cubic GaFeMn2 (space group Fm-3m)
functional: r2SCAN meta-GGA
remark: metallic, and in good metals electrons carry most of the heat
ratio of bulk to shear moduli (K/G): 1.83
longitudinal speed of sound: 5.06 km/s
vt: 2.85 km/s
vm: 3.17 km/s
characteristic Debye temperature Θ: 399 K
minimum lattice thermal conductivity κ_min: 1.1 W m⁻¹ K⁻¹

hexagonal InNiTm (space group P-62m)
functional: r2SCAN meta-GGA
In-site Vzz: -4.41 ×10²¹ V/m²
η of the EFG at In: 0.70
In NQCC (absolute value): 82.3 MHz
frequency of the uppermost In NQR line: 13.1 MHz

trigonal ordered Cs1.5K0.5TeO3 (space group P-3m1)
functional: r2SCAN+rVV10 shifted to the HSE06 gap
direct absorption onset at α = 1 μm⁻¹: 4.76 eV
calculated excess of the optical onset over the energy gap: 0.12 eV
direct absorption onset at α = 10 μm⁻¹: 4.83 eV
optical absorption coefficient for vertical transitions at a wavelength of 589 nm: 0.00 per μm
ideal solar cell efficiency for a 0.5 μm thick absorber with direct absorption only: 0.0 %

orthorhombic Ga3Sc2 (space group Cmcm)
functional: r2SCAN meta-GGA
Js: 0.065 T
spin polarisation at the Fermi level: 20 %

hexagonal Co12Fe4Y4B3C (space group P-6m2)
functional: r2SCAN meta-GGA
maximum sphere-projected spin moment: 2.96 μB
average spin splitting in the highest 1 eV of occupied states: 0.005 eV
avg. spin splitting (CBM to CBM + 1 eV): 0.004 eV
maximum current spin polarization: 0.0 %
energy of the most stable non-altermagnetic spin configuration with respect to the most stable altermagnetic one: 3.1 meV per magnetic atom

rhombohedral Co2BiCsCl8 (space group R-3)
functional: r2SCAN+U+rVV10
calculated lowest direct bandgap: 3.13 eV
calculated band gap in the presence of spin-orbit coupling: 2.55 eV

cubic Cs2InCmI6 (space group Fm-3m)
functional: r2SCAN+rVV10
300 K effective density of valence-band states NV: 1e+19 cm⁻³
E(VB) − E(VB−1) in the spin channel of the valence-band maximum: 1.41 eV
ΔE to VB top of opposite spin: 0.14 eV

monoclinic Nb2MnMg2O8 (space group C2/c)
functional: r2SCAN+U
total magnetic moment per atom: 0.00 μB per atom

tetragonal Ru5TiSc2Si2 (space group P4/mbm)
functional: r2SCAN meta-GGA
bare conduction-electron plasma energy Ep: 3.30 eV
smallest principal Drude plasma energy ħω_p: 2.78 eV
lowest bulk plasmon energy: 20.66 eV
absorptance averaged over the solar spectrum in the opaque limit: 49 %
visible light transmittance of a 10 nm film: 18 %
hyperbolic bandwidth: 0.00 eV

monoclinic ZrTl2I4Cl2 (space group C2/m)
functional: r2SCAN + spin-orbit coupling
SOC-induced valence-band spin splitting: 0.00 meV
valence-band spin-splitting coefficient α: 0.00 eV Å
conduction band spin-splitting energy: 0.00 meV
k-linear conduction-band spin-splitting coefficient: 0.00 eV Å

rhombohedral Zr3NiS6 (space group R-3)
functional: r2SCAN meta-GGA
E_form: -1.57 eV atom⁻¹

Rb3Tl2Br5 (space group C2/m)
functional: r2SCAN+rVV10
Tl–Br nearest-neighbor distance: 3.33 Å
Rb–Br nearest-neighbor distance: 3.35 Å

BaLa5In4 (space group P4/mmm)
functional: r2SCAN meta-GGA
average Bader volume of Ba: 42.9 Å^3
average Bader volume of La: 31.9 Å^3
average Bader volume of In: 36.7 Å^3

orthorhombic NpAcCe2O8 (space group Pmmm)
functional: r2SCAN meta-GGA
E_form: -3.60 eV atom⁻¹

orthorhombic Co5LaP2 (space group Immm)
functional: r2SCAN meta-GGA
ρλ along the worst axis: 22.3 ×10⁻¹⁶ Ω m²
transport spin polarisation: 16 %

monoclinic ScCo2RbBr8 (space group C2/m)
functional: HSE06 hybrid DFT
calculated Eg: 3.56 eV

cubic TiCrLaRaO6 (space group F-43m)
functional: r2SCAN+U
E_form: -3.18 eV atom⁻¹

orthorhombic NiLaSi3 (space group Cmmm)
functional: r2SCAN meta-GGA
ρλ along the worst axis: 52.9 ×10⁻¹⁶ Ω m²

tetragonal Ga4Ir3Ru (space group I4/mmm)
functional: r2SCAN meta-GGA
average Bader volume of Ru: 15.6 Å^3
average Bader volume of Ir: 18.1 Å^3
average Bader volume of Ga: 9.9 Å^3

tetragonal WSnCu6S8 (space group P-4m2)
functional: r2SCAN meta-GGA
electronic DOS at the Fermi energy: 0.029 per eV per atom

NaBaPt2Pb4 (space group Amm2)
functional: r2SCAN meta-GGA
calculated Eg: 0.00 eV

tetragonal GaMg4Y5 (space group P4/mmm)
functional: r2SCAN meta-GGA
bare conduction-electron plasma energy Ep: 2.71 eV
smallest principal Drude plasma energy ħω_p: 2.23 eV
lowest bulk plasmon energy: 12.01 eV
plasmonic figure of merit −ε′/ε″ at 633 nm: 0.11
absorptance averaged over the solar spectrum in the opaque limit: 44 %
visible light transmittance of a 10 nm film: 28 %

tetragonal Pt4Rh4Sb (space group I4/mmm)
functional: r2SCAN meta-GGA
R at λ = 450 nm: 66 %
R at λ = 550 nm: 67 %
R at λ = 633 nm: 69 %
R at λ = 650 nm: 69 %

Cs2UI4Br2 (space group P-1)
functional: r2SCAN+U
Cs-site Vzz: -0.95 ×10²¹ V/m²
η of the EFG at Cs: 0.41
Cs NQCC (absolute value): 0.079 MHz
frequency of the uppermost Cs NQR line: 0.017 MHz
Br-site Vzz: 9.07 ×10²¹ V/m²
η of the EFG at Br: 0.50